When BaCdTiTe4 (Ama2) is calculated with r²SCAN+rVV10, the modulus of rigidity (G) is 13 GPa and the E is 34 GPa.
When Ag4Cd2Al3 (R3m) is calculated with RPA on RPBE's orbitals, for r²SCAN's lowest face, the γ_RPA is 0.72 J/m^2.
When CaSnF6 (P-31c) is calculated with r²SCAN+rVV10, the ρ is 3.84 g/cm3, the energy relative to competing phases is -69 meV/atom and the atomisation energy per atom is 4.69 eV/atom.
We ran r²SCAN on Cu3Au-type MnNi3 and found that its current spin polarisation (positive for majority spin) is 56 %, its smallest principal plasma frequency is 5.90 eV, its largest principal plasma frequency is 5.90 eV, its ρλ product is 9.5 10⁻¹⁶ Ω m², its ρλ figure of merit along the optimum axis is 9.5 10⁻¹⁶ Ω m² and its ρλ along the worst axis is 9.5 10⁻¹⁶ Ω m².
We ran r²SCAN+rVV10 on alpha-lithium aluminum oxide (R-3m) and found that its K_0 is 159 GPa.
We ran HSE on Ca2LaGa3ZrSi2O14 (C2) and found that its ε_s is 18.2.
We ran r²SCAN on La3Pt4 (R-3) (no spin) and found that its atomic volume is 23.3 Å³/atom.
We ran r²SCAN on the H_i defect in Ni7CuSi16 (Fm-3m) (remark: in a cell of 24 atoms) and found that its interstitial hydrogen binding energy is -1.57 eV and its relaxation volume of one H interstitial is 6.6 Å³.
We ran r²SCAN+rVV10 on Al3SbAs2 (P6_3mc) and found that its E_form is -0.45 eV/atom.
When IrAsTe (P213) is calculated with HSE, the theoretical lowest direct bandgap is 2.00 eV and the theoretical band gap with SOC is 1.40 eV.
We ran r²SCAN+rVV10 on RaSnAs2(111) surface (I4/mcm) and found that its surface energy is 0.63 J/m^2.
We ran r²SCAN on Ca4YO5 (I4/mmm) and found that its modulus of rigidity (G) is 86 GPa and its E is 210 GPa.
We ran r²SCAN+rVV10 on Ba3Pt2 (R-3) and found that its modulus of rigidity (G) is 13 GPa and its E is 35 GPa.
When Ba2ZnHfSnO3 (P4/nmm) is calculated with r²SCAN, the ρ is 7.42 g/cm3, the energy relative to competing phases is 180 meV/atom, the atomisation energy per atom is 5.30 eV/atom and the DOS(E_F) is 0.11 per eV per atom.
We ran HSE on KLiO (Cmce) and found that its theoretical lowest direct bandgap is 4.00 eV and its ρ is 2.33 g/cm3.
We ran r²SCAN+rVV10 on K5Bi4SbSe2S8 (R-3m) and found that its energy relative to competing phases is 12 meV/atom.